{"compound": "Bi6Sb2SeSn", "space_group": "Imm2, No. 44", "method": "r2SCAN+rVV10", "remark": "only rough, in a semimetal", "ratio of the second-largest to the largest principal plasma energy": 0.43}
{"compound": "C2MoRe3", "space_group": "P-6m2, No. 187", "method": "DFT-r2SCAN", "enthalpy of formation [eV atom⁻¹]": -0.1}
{"compound": "GeNbCl8", "space_group": "Cmmm", "method": "G0W0@r2SCAN, before the exciton", "calculated fundamental gap from G0W0 without electron–hole interaction [eV]": 2.87}
{"compound": "Zr2Nb2CN3", "space_group": "P4mm", "method": "DFT-r2SCAN", "enthalpy of formation [eV atom⁻¹]": -1.4}
{"compound": "Ti2GeN", "space_group": "P63/mmc", "system": "(10-10) surface", "method": "DFT-r2SCAN", "work function Φ [eV]": 3.6}
{"compound": "Cd3GeLi2S2SeTe3", "space_group": "P1, No. 1", "method": "r2SCAN+rVV10", "remark": "with spin-orbit coupling", "energy relative to the most stable decomposition products [meV/atom]": 41}
{"compound": "Rb2Te2", "space_group": "P63/mmc, No. 194", "method": "DFT-HSE06", "calculated band-gap energy [eV]": 1.6}
{"compound": "BaGa2S6Si", "space_group": "P1, No. 1", "method": "DFT-HSE06", "magnetic moment per atom [Bohr magnetons per atom]": 0.0}
{"compound": "AgMgGaSe3", "space_group": "Cm", "method": "DFT-HSE06", "calculated band-gap energy [eV]": 1.3}
{"compound": "CsGaP", "space_group": "Immm", "method": "DFT-r2SCAN", "average volume per atom [Å³ per atom]": 33}
{"compound": "Cu2LiO4V", "space_group": "I-42m, No. 121", "method": "r2SCAN+U", "average volume per atom [Å³ per atom]": 11}
{"compound": "BN2Tm", "space_group": "R-3m, No. 166", "method": "DFT-HSE06", "remark": "4f levels left out", "calculated min. direct gap [eV]": 4.64, "calculated band-gap energy (incl. SOC) [eV]": 3.98}